- diamond (C), substitutional Co, q = -2, 3 unpaired spins: HSE06 (remark: its small supercell probably lowers the symmetry; from a small supercell, whose images affect the defect strongly) cobalt–carbon distance for the 4 closest carbon neighbors 1.76 angstrom, radial force constant kr between Co and each of its 4 nearest C neighbours 25.5 eV/Å²